DFT (r2SCAN) run on Mg14MnBi (space group P-6m2), V_Mg (q = 0) defect (next to 12 Mg), 32-atom cell, chemical potentials of the pure elements (remark: doubtful) finished: formation energy = 0.9 eV
DFT-PBEsol run on La2Pt3InGa4 (space group P-4m2), neutral In-on-La antisite, 30-atom cell finished: density of states within about 0.4 eV of the Fermi level = 0.518 states/eV per atom
DFT (r2SCAN) run on FePt3 (space group P63/mmc), (10-10) facet, 9.5 Å slab finished: surface energy = 1.8 J/m²
PET-OMat-S (machine-learned potential) run on YPt2Ge (space group Pnma), In substituting for Ge, 1 in 8 finished: substitution energy = 0.8 eV